orthorhombic Y2AlTe (space group Cmcm) by r²SCAN+rVV10 (remark: metallic, and in good metals electrons carry most of the heat) → K/μ 1.65, P-wave velocity V_P 4.86 km s⁻¹, transverse sound velocity 2.82 km s⁻¹, average sound speed v_avg 3.13 km s⁻¹, Debye temperature θ_D 310 K, theoretical minimum κ_L 0.65 W/(m K)
trigonal LiGaThCl6 (space group P-31c) by r²SCAN+rVV10 → absolute value of eQV_zz/h at the gallium nucleus 0.091 MHz, position of the highest-frequency peak in the gallium NQR spectrum 0.046 MHz, electric field gradient (EFG) V_zz at thorium nuclei 7.17 ×10²¹ V/m², thorium electric field gradient (EFG) asymmetry parameter 0.00, absolute value of eQV_zz/h at the thorium nucleus 539 MHz, position of the highest-frequency peak in the thorium NQR spectrum 162 MHz